First-principles data

When InAlZnO4 (R3m) is calculated with PBEsol, the lowest zone-center optical phonon frequency (negative if imaginary) is 93.17 1/cm, the mean electronic dielectric constant ε∞ is 4.092 and the mean long-wavelength refractive index is 2.023.